Calculated properties

r²SCAN predicts that AgC2N3 (space group Pnma) (+2.4% biaxial strain in the (100) plane, other dimensions held) has an energy relative to the unstrained cell of 0.401 meV/atom and a mean in-plane stress, positive in tension of 0.550 GPa.
r²SCAN gives In4B3As7 (space group R3m) an energy of formation of 0.12 eV per atom.
HSE predicts that cubic potassium niobium oxide has a calculated band gap of 2.86 eV.
DFT-LDA gives tetragonal TaTiCoIn (space group P4mm) a density of states within about 0.2 eV of the Fermi level of 0.894 states/eV per atom, a mean Fermi velocity of 2.434 10⁵ m/s and a largest spin moment on one atom of 0.000 μB.